PBE0-D4//rev-vdW-DF2 run on solid Fe(C14H14O2) (C14H14O2 has SMILES c1cc2[c-](c1)COCc1ccc[c-]1COC2), crystal of discrete molecules packed in P21/c, 8 f.u. in the primitive cell (remark: the same calculation in rev-vdW-DF2 missed its lab check on differences between like compounds) finished: static energy of sublimation ΔE_sub, phonons and molecular vibrations excluded = 95.3 kJ/mol, Δ_subH at 298 K (approximated by static Δ_subE − 2RT) = 90.3 kJ/mol, D4 dispersion contribution to the static sublimation energy = 103.0 kJ/mol
rev-vdW-DF2 run on solid Y(C15H26NSi)(C4H14NSi2)2 (C15H26NSi has SMILES Cc1c(C)c(C)[c-]([Si](C)(C)N2CCCC2)c1C, C4H14NSi2 has SMILES C[SiH](C)[N-][SiH](C)C), crystal of discrete molecules packed in P21/c, 4 f.u. in the primitive cell (remark: this method missed its lab check on differences between like compounds; this functional's sublimation energies depend on the pseudopotentials) finished: static energy of sublimation ΔE_sub, phonons and molecular vibrations excluded = 167.8 kJ/mol, Δ_subH at 298 K (approximated by static Δ_subE − 2RT) = 162.8 kJ/mol, rigid-molecule static sublimation energy (in-crystal molecular geometry) = 178.7 kJ/mol, energy change on relaxing an isolated molecule from its crystal geometry = -10.9 kJ/mol
PBE0-D4//rev-vdW-DF2 run on solid Co(tmeda)(C4H14NSi2)2 (C4H14NSi2 has SMILES C[SiH](C)[N-][SiH](C)C), molecular crystal, space group P21/c, 4 formula units per primitive cell (remark: the same calculation in rev-vdW-DF2 missed its lab check on differences between like compounds) finished: static energy of sublimation ΔE_sub, phonons and molecular vibrations excluded = 123.0 kJ/mol, Δ_subH at 298 K (approximated by static Δ_subE − 2RT) = 118.0 kJ/mol, D4 dispersion contribution to the static sublimation energy = 129.5 kJ/mol
rev-vdW-DF2 run on crystalline Ru(C3H9O3P)4H2 (C3H9O3P SMILES: COP(OC)OC), crystal of discrete molecules packed in P-1, 6 f.u. in the primitive cell (remark: this method missed its lab check on differences between like compounds; this functional's sublimation energies depend on the pseudopotentials) finished: static energy of sublimation ΔE_sub, phonons and molecular vibrations excluded = 157.1 kJ/mol, Δ_subH at 298 K (approximated by static Δ_subE − 2RT) = 152.2 kJ/mol, rigid-molecule static sublimation energy (in-crystal molecular geometry) = 170.3 kJ/mol, energy change on relaxing an isolated molecule from its crystal geometry = -13.1 kJ/mol
r2SCAN+rVV10//rev-vdW-DF2 run on solid Fe(C5Me5)(C11H11) (C11H11 has SMILES Cc1ccc(C)[c-]2cccc12), crystal of discrete molecules packed in P21/c, 4 f.u. in the primitive cell (remark: the same calculation in rev-vdW-DF2 missed its lab check on differences between like compounds) finished: static energy of sublimation ΔE_sub, phonons and molecular vibrations excluded = 127.9 kJ/mol, Δ_subH at 298 K (approximated by static Δ_subE − 2RT) = 123.0 kJ/mol
PBE0-D4//rev-vdW-DF2 run on sublimation Na4(C8H6F6NO)4(s) → Na4(C8H6F6NO)4(g) (C8H6F6NO has SMILES C=CCN=C(C=C([O-])C(F)(F)F)C(F)(F)F), molecular crystal, P21/c, Z = 4 (primitive cell), ordered model of the disordered structure (remark: the same calculation in rev-vdW-DF2 missed its lab check on differences between like compounds) finished: static energy of sublimation ΔE_sub, phonons and molecular vibrations excluded = 141.3 kJ/mol, Δ_subH at 298 K (approximated by static Δ_subE − 2RT) = 136.4 kJ/mol, D4 dispersion contribution to the static sublimation energy = 181.1 kJ/mol
r2SCAN+rVV10//rev-vdW-DF2 run on sublimation 1/2 Al2(tBu)4(CH5N2)2(s) → AlC9H23N2(g) (CH5N2 has SMILES CN[NH-]), molecular solid, space group: P21/c, formula units per primitive cell: 4, packing: hypothetical, from the Ga analog (remark: the same calculation in rev-vdW-DF2 missed its lab check on differences between like compounds) finished: static energy of sublimation ΔE_sub, phonons and molecular vibrations excluded = 174.9 kJ/mol, Δ_subH at 298 K (approximated by static Δ_subE − 2RT) = 169.9 kJ/mol
PBE0-D4//rev-vdW-DF2 run on solid C6H14S2Te (SMILES CC(C)S[Te]SC(C)C), crystal of discrete molecules packed in P-1, 2 f.u. in the primitive cell (remark: the same calculation in rev-vdW-DF2 missed its lab check on differences between like compounds) finished: static energy of sublimation ΔE_sub, phonons and molecular vibrations excluded = 96.1 kJ/mol, solid-to-gas enthalpy change at 298 K = 91.8 kJ/mol, D4 dispersion contribution to the static sublimation energy = 95.9 kJ/mol
rev-vdW-DF2 run on solid V(C9H18N)4 (C9H18N has SMILES CC(C)(C)C(=[N-])C(C)(C)C), molecular crystal, space group Pnna, 4 formula units per primitive cell (remark: this method missed its lab check on differences between like compounds; this functional's sublimation energies depend on the pseudopotentials) finished: static energy of sublimation ΔE_sub, phonons and molecular vibrations excluded = 174.5 kJ/mol, Δ_subH at 298 K (approximated by static Δ_subE − 2RT) = 169.6 kJ/mol, rigid-molecule static sublimation energy (in-crystal molecular geometry) = 179.2 kJ/mol, energy change on relaxing an isolated molecule from its crystal geometry = -4.6 kJ/mol
r2SCAN-D4//rev-vdW-DF2 run on solid Mg(C5Me5)(C2H12B2N)(thf) (C2H12B2N has SMILES [BH3-][N+]([BH3-])(C)C), crystal of discrete molecules packed in P21/c, 4 f.u. in the primitive cell (remark: the same calculation in rev-vdW-DF2 missed its lab check on differences between like compounds) finished: static energy of sublimation ΔE_sub, phonons and molecular vibrations excluded = 119.0 kJ/mol, solid-to-gas enthalpy change at 298 K = 114.3 kJ/mol, D4 dispersion contribution to the static sublimation energy = 74.2 kJ/mol
r2SCAN-D4//rev-vdW-DF2 run on solid Cr(tBu-amd)2(C5H7N2) (C5H7N2 has SMILES Cc1cc(C)[n-]n1), crystal of discrete molecules packed in P21/c, 4 f.u. in the primitive cell (remark: the same calculation in rev-vdW-DF2 missed its lab check on differences between like compounds) finished: static energy of sublimation ΔE_sub, phonons and molecular vibrations excluded = 124.4 kJ/mol, Δ_subH at 298 K (approximated by static Δ_subE − 2RT) = 119.4 kJ/mol, D4 dispersion contribution to the static sublimation energy = 91.4 kJ/mol
rev-vdW-DF2 run on solid Cd(C12H28NP2Te2)2 (C12H28NP2Te2 has SMILES CC(C)P(=[Te])(N=P([Te-])(C(C)C)C(C)C)C(C)C), molecular crystal, space group P-1, 4 formula units per primitive cell (remark: this method missed its lab check on differences between like compounds; this functional's sublimation energies depend on the pseudopotentials) finished: static energy of sublimation ΔE_sub, phonons and molecular vibrations excluded = 218.0 kJ/mol, Δ_subH at 298 K (approximated by static Δ_subE − 2RT) = 213.0 kJ/mol, rigid-molecule static sublimation energy (in-crystal molecular geometry) = 219.5 kJ/mol, energy change on relaxing an isolated molecule from its crystal geometry = -1.5 kJ/mol
PBE0-D4//rev-vdW-DF2 run on solid Fe(C10H12O)(CO)3 (C10H12O has SMILES CC(=O)C=CC1=CCCC=C1), crystal of discrete molecules packed in P21/c, 4 f.u. in the primitive cell (remark: the same calculation in rev-vdW-DF2 missed its lab check on differences between like compounds) finished: static energy of sublimation ΔE_sub, phonons and molecular vibrations excluded = 102.8 kJ/mol, solid-to-gas enthalpy change at 298 K = 97.2 kJ/mol, D4 dispersion contribution to the static sublimation energy = 103.9 kJ/mol
PBE0-D4//rev-vdW-DF2 run on solid MoSn(tBu)2(C5H5)(Me)(CO)3, crystal of discrete molecules packed in C2/c, 4 f.u. in the primitive cell (remark: the same calculation in rev-vdW-DF2 missed its lab check on differences between like compounds) finished: static energy of sublimation ΔE_sub, phonons and molecular vibrations excluded = 106.6 kJ/mol, Δ_subH at 298 K (approximated by static Δ_subE − 2RT) = 101.6 kJ/mol, D4 dispersion contribution to the static sublimation energy = 114.2 kJ/mol
PBE0-D4//rev-vdW-DF2 run on solid Fe(C7H7O2)(C5H5) (C7H7O2 has SMILES COC([O-])=C1C=CC=C1), crystal of discrete molecules packed in P21/c, 8 f.u. in the primitive cell (remark: the same calculation in rev-vdW-DF2 missed its lab check on differences between like compounds) finished: static energy of sublimation ΔE_sub, phonons and molecular vibrations excluded = 94.1 kJ/mol, Δ_subH at 298 K (approximated by static Δ_subE − 2RT) = 89.2 kJ/mol, D4 dispersion contribution to the static sublimation energy = 90.5 kJ/mol
PBE0-D4//rev-vdW-DF2 run on solid Ta(C5H15N2Si)2Cl3 (C5H15N2Si has SMILES CN(C)[N-][Si](C)(C)C), crystal of discrete molecules packed in P21/c, 8 f.u. in the primitive cell (remark: the same calculation in rev-vdW-DF2 missed its lab check on differences between like compounds) finished: static energy of sublimation ΔE_sub, phonons and molecular vibrations excluded = 120.1 kJ/mol, Δ_subH at 298 K (approximated by static Δ_subE − 2RT) = 115.2 kJ/mol, D4 dispersion contribution to the static sublimation energy = 120.5 kJ/mol